Within r2SCAN, Br replacing C (Br_{C}) in β-carborundum (charge state +1) is found to have an off-center displacement of Br of 0.00 Å.